Calculated properties

AsRhTh [F-43m, #216] by revM06 → calculated energy band gap 2.37 eV